Within DFT-r2SCAN, an Y-for-Ca substitution in orthorhombic perovskite calcium titanate (1 out of 8) is found to have an energy of substitution of -1.0 eV.

Within DFT-HSE06, a W-for-Mo substitution in TiMoC (I4₁md, no. 109) (1 out of 10) (remark: doubtful: it includes the strain energy of another functional's geometry) is found to have an energy of substitution of 0.1 eV.

Within optB86b-vdW, a Pb-for-Sb substitution in SbAsTe₃ (C2/m, no. 12) (1 out of 6) (remark: doubtful: it includes the strain energy of another functional's geometry) is found to have an energy of substitution of -0.1 eV.

A Hg-for-Au substitution in Au₂Cu₁₃ (P1̄, no. 2) (1 out of 4) was studied in PET-MAD-S 1.6 (machine-learned potential), where its energy of substitution equals 0.7 eV.

Within DFT-PBEsol, Zr substituting for Nb (8-fold site) in Nb5W4 (I4/mmm) (1 in 15) is found to have an energy of substitution of 0.5 eV.

Al substituting for Cd in MgCdHg2Te4 (R3m) (1 in 4) was studied in DFT-r2SCAN (remark: doubtful), where its energy of substitution equals 0.8 eV.

A Zn-for-Ge substitution in V₆SnGe (Pm3̄, no. 200) (1 out of 4) was studied in r2SCAN+D3(BJ), where its energy of substitution equals 1.9 eV.

A B-for-C substitution (site 6 of 6) in Ge₃Si₅C₆ (P1, no. 1) (1 out of 12) was studied in DFT-PBEsol (remark: doubtful), where its energy of substitution equals -0.4 eV.

Within PET-MAD-S 1.6 (machine-learned potential), a Na-for-In substitution (6-fold site) in Pt₂In₃ (P3̄m1, no. 164) (1 out of 18) is found to have an energy of substitution of 0.1 eV.

Within DFT-PBEsol, a Sc-for-Cd substitution in rock-salt cadmium sulfide (1 out of 16) (remark: doubtful) is found to have an energy of substitution of -3.1 eV.

Within r2SCAN+D3(BJ)-ATM, O substituting for F (next to 1 Al) in Na2MgAlF7 (Imma) (1 in 28) (remark: doubtful: it includes the strain energy of another functional's geometry) is found to have an energy of substitution of 4.0 eV.

Within r2SCAN+D3(BJ), a P-for-O substitution (site 1 of 3) in USeO₅ (P2₁/m, no. 11) (1 out of 20) is found to have an energy of substitution of 5.1 eV.

Within WC, a B-for-N substitution in BaCo₂N₂ (I4/mcm, no. 140) (1 out of 12) (remark: doubtful: it includes the strain energy of another functional's geometry) is found to have an energy of substitution of 2.0 eV.

A Zn-for-Al substitution (site 1 of 5) in Sr₂AuAl₇ (P4mm, no. 99) (1 out of 28) was studied in SevenNet-l3i5 (machine-learned potential), where its energy of substitution equals 0.0 eV.

Cd substituting for Zr (15-fold site) in Mn5Si3-type Zr5Si3 (P63/mcm) (1 in 20) was studied in DFT-PBEsol, where its energy of substitution equals 1.9 eV.

Within optB86b-vdW, a B-for-Si substitution in Cu₂ZnSiS₂Se₂ (Fmm2, no. 42) (1 out of 4) (remark: doubtful: it includes the strain energy of another functional's geometry) is found to have an energy of substitution of 1.0 eV.